DFT results

GGA-PBEsol predicts that Lu4ScTl5 in P4/mmm has a ΔE<sub>f</sub> of -0.3 eV/atom.

optB88-vdW predicts that monoclinic Zr<sub>4</sub>Se<sub>2</sub>TeS<sub>5</sub> in Cm has a ΔE<sub>f</sub> of -1.6 eV/atom.

r2SCAN+rVV10 gives trigonal lithium ytterbium copper phosphide (LiYbCu<sub>2</sub>P<sub>2</sub>) in P-3m1 a D(E) averaged from about 0.2 eV below to about 0.2 eV above E<sub>F</sub> of 0.960 states/eV per atom.

HSE predicts that tetragonal bismuth oxyselenide in I4/mmm (-2.4% [100] uniaxial strain, lateral dimensions fixed) has a computed E<sub>gap</sub> of 1.2 eV.

HSE gives orthorhombic yttrium iron nickel germanide (Y<sub>2</sub>FeNiGe<sub>4</sub>) in Amm2 a ΔE<sub>f</sub> of -0.5 eV/atom.

revM06 predicts that monoclinic magnesium niobium nitride (Mg<sub>2</sub>NbN<sub>3</sub>) in C2/c has a volume of 12 Å3/atom.

SG4 predicts that monoclinic KCaPO<sub>4</sub> in P2<sub>1</sub>/c (remark: doubtful) has a hole effective mass (harmonic mean over directions) of 7.714 m_e.

LDA (VWN) predicts that MnCo2Pt9 in P4/mmm has a D(E) averaged from about 0.4 eV below to about 0.4 eV above E<sub>F</sub> of 1.254 states/eV per atom, a near-E<sub>F</sub> spin polarization of -30.17 % and a maximum atom-resolved spin moment of 3.680 μB.